DFT results

Experimentally, SnTe (Fm-3m) has a formation enthalpy of -61.3 kJ/mol (298 K). Within mBEEF, trigonal SnTe (P3m1, no. 156) (remark: doubtful: it includes the strain energy of another functional's geometry) is found to have a formation energy of -0.15 eV/atom.
Within LDA, CaMgSe2 (R3m) is found to have a hole mass (harmonic mean over directions) of 0.354 m_e and an energy relative to the R-3m structure of 72.27 meV/atom.
Within r²SCAN, zinc-blende GaSb (biaxially strained by +1.6% in the (111) plane) is found to have an energy relative to the unstrained cell of 5.505 meV/atom and a mean in-plane stress, positive in tension of 1.841 GPa.
orthorhombic AuCuSr2 (Amm2, no. 38) was studied in HSE06, where its density of states within about 0.2 eV of the Fermi level equals 0.450 states/eV per atom and its mean Fermi velocity equals 5.932 10⁵ m/s.
trigonal ordered Sr0.5Ca0.5LiP (P-3m1, no. 164) was studied in r²SCAN0, where its computed band gap equals 2.80 eV.
triclinic Bi2CaMgN6Zn2 (P1, no. 1) was studied in r²SCANh+SOC, where its energy of mixing from CaMg3Bi2N6 and CaZn3Bi2N6 in the P1 structure equals -2.141 meV/atom.
Within HISS, NbRuIrCo (Pmmm) (at 6 GPa) is found to have a volume of 13.2 Å³/atom.
tetragonal ordered Cs0.5Na0.5MgAs (P4mm, no. 99) was studied in LDA (remark: doubtful), where its mean electronic relative permittivity equals 7.863 and its long-wavelength refractive index (mean over directions) equals 2.804.
rhombohedral Be3S2Se2Zn (R3m, no. 160) was studied in B1WC, where its computed band gap equals 2.74 eV.
Measurements on unstrained ZnSe (F-43m) find a static permittivity of 9.1 (unclamped). Within LDA+U, zinc-blende ZnSe (F-43m) (+2.25% uniaxial strain along [110], other dimensions held) is found to have a static dielectric constant of 9.7.
Within PET-MAD-S 1.6 (machine-learned potential), tetragonal At3Tl2 (I4_1/amd, no. 141) is found to have a volume of 43.1 Å³/atom.
trigonal As2La3Sb (P-3m1, no. 164) was studied in r²SCAN, where its formation energy equals -1.73 eV/atom.
Within HSE06, rhombohedral Co4Ga3Mn (R-3m, no. 166) (biaxially strained by -2.4% in the (0001) plane) (remark: doubtful: the run may have ended in a false, metastable or unconverged electronic or spin state) is found to have a volume of 12.7 Å³/atom.
Within PET-OMAD-S (machine-learned potential), tetragonal CdPb2SeTe2 (I-4m2, no. 119) is found to have a lowest optical phonon at the zone centre (negative if imaginary) of -34.84 cm⁻¹.
Within HSE12, orthorhombic Ga5Hf3 (Pmmm, no. 47) is found to have a computed band gap of 0.00 eV.
In the lab, SnSe0.8Te0.2 (alloy, Pnma) shows an optical gap of 0.6 eV (298 K, Te content approximately 20%, near solubility limit). Within BEEF-vdW, tetragonal ordered SnSe0.8Te0.2 (I4/mmm, no. 139) is found to have a computed band gap of 0.00 eV.